Compound; Symmetry; Case; experiment; Method; Result
2H-AlN; -; -; electronic permittivity = 4.6, refractive index = 2.11 (at 1550 nm, 300 K); DFT (PBEsol); "lowest optical phonon at the zone centre (negative if imaginary) 235.0 cm⁻¹; mean electronic relative permittivity 4.573; long-wavelength refractive index (mean over directions) 2.138; birefringence (extraordinary less ordinary index) 0.054"
ordered CdS₀.₆Se₀.₄; R3m; +2% biaxial strain in the (0001) plane; -; Stillinger-Weber (force field); lowest optical phonon at the zone centre (negative if imaginary) 45.82 cm⁻¹
WMo3O12; Pm; +2.4% biaxial strain in the (001) plane, other dimensions held; -; rVV10; lowest optical phonon at the zone centre (negative if imaginary) 36.44 cm⁻¹
PbSe; -; free-standing 2D crystal; -; PET-OMat-S (machine-learned potential); lowest optical phonon at the zone centre (negative if imaginary) 30.00 cm⁻¹
BP; P6₃/mmc; -; -; optB88-vdW; lowest optical phonon at the zone centre (negative if imaginary) -42.17 cm⁻¹
Ge₅Si₉; Cm; -; -; GFN1-xTB (tight binding); lowest optical phonon at the zone centre (negative if imaginary) 69.81 cm⁻¹
HfSi₅N₈; Pm; -; -; PET-OMat-S (machine-learned potential); lowest optical phonon at the zone centre (negative if imaginary) 40.35 cm⁻¹
MgGeN₂; R3̄m; -; -; MACE-MPA-0+D3(BJ) (machine-learned potential); lowest optical phonon at the zone centre (negative if imaginary) 195.0 cm⁻¹
ordered Sc₀.₆Ga₀.₄N; I4/mmm; -; -; DFT (PBE); lowest optical phonon at the zone centre (negative if imaginary) 20.81 cm⁻¹
Zn2SSe; P-4m2; -; -; DFT (PBE); lowest optical phonon at the zone centre (negative if imaginary) 78.44 cm⁻¹
MnCoNi₆; R3̄m; -; -; PET-OMat-S (machine-learned potential); lowest optical phonon at the zone centre (negative if imaginary) 85.93 cm⁻¹
2H-Ag; -; -1.5% biaxial strain in the (0001) plane; -; GFN1-xTB (tight binding); lowest optical phonon at the zone centre (negative if imaginary) 59.02 cm⁻¹
ordered SnS₀.₅Se₀.₅; -; free-standing 2D crystal; -; PET-OMAD-S (machine-learned potential); lowest optical phonon at the zone centre (negative if imaginary) 47.20 cm⁻¹
Sr2N; R-3m; +1.6% uniaxial strain along [0001]; -; DFT (PBEsol); lowest optical phonon at the zone centre (negative if imaginary) 100.2 cm⁻¹
Zn₂SO₄; P2/c; -; -; PBE+D3(BJ); lowest optical phonon at the zone centre (negative if imaginary) 58.49 cm⁻¹
ordered LiAl₀.₂₅Ga₀.₇₅O₂; P3̄m1; -; -; MACE-MPA-0 (machine-learned potential); lowest optical phonon at the zone centre (negative if imaginary) -201.7 cm⁻¹